Computed values

Within PBE, CoNi<sub>3</sub>Si<sub>8</sub> (Cmmm) is found to have an atomic volume of 13.2 Å^3/atom. Within HSEsol, Li2SbNbO6 (P4/mmm) is found to have a calculated bandgap of 2.59 eV.